Simulation summary

fluorinated m-ZrO₂(1̄11), F areal density 18.0 × 10¹⁴ cm⁻², reaction Zr* + PEt3(g) → Zr(PEt3)* at a top Zr atom (originally bonded to 6 F; already out on the surface, 6.4 Å from its lattice site), 1.33 nm² cell of a rebuilt version of the surface | HSE06-D3(BJ)//r²SCAN+rVV10 (remark: not checked against measurements; a state may be metastable; the surface has many rebuilt forms, and lower ones may exist; the surface is metastable, as it has a lower form) | ligand-uptake reaction energy -2.02 eV